Calculated properties

Task: estimate the rev-vdW-DF2 result for an ordered monolayer of the sulfonic acid C10H5F17O3S (R-SO3H → RSO3* + H*, R = 1H,1H,2H,2H-perfluorodecyl, H* on a surface anion) on bare anatase TiO2(101) (2.58 molecules per nm², 1 per cell) (remark: this kind of calculation missed its lab check; such tilts were far too large).
Answer: tilt of the tails from the surface normal 50 degrees

Task: estimate the RPBE//rev-vdW-DF2 result for HCOOH* → HCOO* + H* on Ru(0001) with 1.9 chd per nm² (1.59 nm² cell, chd: 1,3-cyclohexadiene) (remark: not checked against measurements).
Answer: reaction energy (each species adsorbed separately) -1.04 eV

Task: estimate the B2GP-PLYP-D3(BJ)//ωB97X-D3(BJ) result for the gas-phase dissociative electron attachment e⁻ + VH(OEt)3 → V(OEt)3 + H⁻ (remark: not checked against measurements).
Answer: thermochemical threshold energy at 0 K 1.78 eV

Q: What does LAK on r2SCAN geometries give for AlP (space group F-43m) doped with 7.6×10²⁰ cm⁻³ Te occupying 3.12% of the P sublattice (without spin-orbit coupling, periodic arrangement of neutral dopant atoms, undoped bulk r2SCAN cell dimensions) (remark: the same calculation in HSE06 missed its lab check)?
A: The calculated change in the band gap (undoped host with as many electrons in jellium) is -0.004 eV, the optical effective mass (undoped host with as many electrons in jellium) is 0.450 m_e and the unscreened plasma energy (undoped host with as many electrons in jellium) is 1.53 eV.

Task: estimate the ωB97M-V//ωB97X-D3(BJ) result for the gas-phase dissociation Zr(NMe2)3(OSiH3) → Zr(NMe2)2(OSiH3) + NMe2 (remark: not checked against measurements).
Answer: bond dissociation energy at 0 K 3.80 eV

Q: What does CCSD(T) with a fixed core hole on r2SCAN+rVV10 geometries give for a Cl atom (bonded to Si; one of 3 alike) of gaseous trichlorosilane (SiHCl3) (isolated molecule)?
A: The core-level Cl 2p3/2 binding-energy shift (relative to Cl bonded to H in gaseous HCl) is -0.71 eV.

Task: estimate the r2SCAN ΔSCF on r2SCAN+rVV10 geometries result for a surface Ti atom (bonded to 8 Si, and to Si of the adsorbate; level with the adsorbate-free surface's top heavy atom; one of 2 alike) beside reacted SiI4 (split into Si (on Si and Ti) and 4 × I (on Ti)) on pristine (001) facet of C54-type TiSi2 (coverage 0.64 × 10¹⁴ cm⁻²) (remark: its lab check passed, but had no case like this; the thin slab distorts; the surface is metastable, as it has a lower form; its calibration, in a metal, may not carry over; other products may be lower).
Answer: core-level Ti 2p3/2 binding energy (from the Fermi level, calibrated to one measured line) 453.93 eV

Task: estimate the PBEsol ΔSCF on r2SCAN+rVV10 geometries result for a C atom (in C2H6N; bonded to 3 H and N; one of 2 alike) of the adsorbed product of the step Hf(NMe2)3* → Hf(NMe2)2* + NMe2* (earlier: Hf(NMe2)4 dissociates at its bond to NMe2) on bare Ge(100), with buckled dimers (p(2×2)) (coverage 0.78 per nm²) (remark: its lab check passed, but had no case like this; the product may have lower forms).
Answer: core-level C 1s binding energy (from the vacuum level of the adsorbate-free surface, calibrated to one measured line) 290.06 eV

Q: What does r2SCAN give for an O atom (bonded to 1 In and 2 Ga; 2.38 Å from the defect) at an O vacancy holding one H (charge +1; as H on metal; the missing O was bonded to 4 Ga; nearest metals Ga at 1.9 Å, Ga at 2.1 Å, Ga at 2.5 Å, Ga at 2.7 Å and Ga at 3.0 Å) in a-InGaO (In:Ga = 1:5) (remark: such values missed their lab check; a learned potential made the glass; the structure isn't a minimum in HSE06; includes a lasting rearrangement of the glass)?
A: The quadrupole coupling C_Q of ¹⁷O is 4.32 MHz and the field-gradient asymmetry η is 0.71.

Q: What does DD-r2SCAN give for Ag replacing Ge in tetragonal germania (total magnetic moment 0 μB for q = +1 and 1 μB for q = 0, metastable configuration at q = +1)?
A: The mass-weighted displacement ΔQ between the charge states (+1/0) is 1.12 amu^½ Å and the largest displacement of an atom between the charge states (+1/0) is 0.11 Å.

Q: What does r2SCAN give for F on O's site next to a vacancy of O in ZrSiO4 [I41/amd] (charge -1) (remark: such values missed their lab check, which had only other elements)?
A: The initial-state Zr 3d binding-energy shift from the perfect crystal (one atom 1.9 Å from the defect's centre) is -0.76 eV, the initial-state Zr 3d binding-energy shift from the perfect crystal (one atom 3.1 Å from the defect's centre) is -1.05 eV and the initial-state Zr 3d binding-energy shift from the perfect crystal (one atom 3.3 Å from the defect's centre) is -0.15 eV.

Q: What does PBEsol give for the band of the O-H stretch of weakly hydrogen-bonded OH bonded to Si (the higher in wavenumber of 2 such; 2 modes per cell) at the reacting site before the step O-SiMe3* + Al2Me6 → O-Al2Me5* + SiMe4 (earlier: SiMe3(NMe2) binds at O-H and loses NMe2 as HNMe2) on α-cristobalite SiO2(101) with 4.9 single silanols per nm² (1.6 nm² cell) (remark: not checked against measurements; rough, from few k-points)?
A: The infrared intensity (per cell, summed over both in-plane directions) is 910 km/mol.